Computed values

- an O vacancy with 2 N in place of 2 O beside it near the interface of amorphous ZrO2 on amorphous Al2O3, 0.1 Å into the amorphous Al2O3 from interface 1: TASK (remark: one site in one model; involves a charge at which two N have bonded as N2 or its anion; a nearby site is lower; a lower state of another sort isn't counted; includes a wider rearrangement of the stack; the same calculation in HSE06 missed its lab check) Fermi level above the amorphous ZrO2 VBM at which charge states +5 and +3 have equal formation energy 1.69 eV, Fermi level above the amorphous ZrO2 VBM at which charge states +4 and +3 have equal formation energy 1.59 eV, Fermi level above the amorphous ZrO2 VBM at which charge states +3 and +2 have equal formation energy 1.71 eV